Calculated properties

compound	symmetry	method	calculated band gap [eV]
orthorhombic NaAgGeF$_{6}$	Pnn2	DFT-HSE06	5.00
monoclinic LiCa$_{2}$YMg$_{2}$S$_{6}$	C2/m	DD-RSH-CAM with spin-orbit coupling	3.93
Ca4Al2Sb2Se3	P63/mmc	DFT-HSE06	1.29
USc6C6	R-3	r2SCANh	0.81
monoclinic ordered CsRbBa$_{0.5}$Sr$_{0.5}$ThO$_{4}$	P2	DFT-HSE06	4.50
monoclinic Zn$_{3}$Ga$_{4}$Ge$_{3}$N$_{10}$	P2$_{1}$	DFT-HSE06	3.19
hexagonal Ni$_{6}$AsSe$_{2}$	P$\bar{6}$2m	DFT-PBEsol	0.00
RbCuThSeS2	Cmcm	DFT-HSE06	2.79
tetragonal CaCuF$_{4}$	I4/mcm	DFT-r2SCAN	2.34
tetragonal ZnAl$_{2}$SnP$_{4}$	I$\bar{4}$	DFT-HSE06	2.04
monoclinic H$_{4}$Si$_{3}$O$_{4}$	P2$_{1}$/c	DFT-HSE06	7.49
tetragonal TiSi$_{9}$C$_{10}$	P$\bar{4}$m2	DFT-HSE06	1.89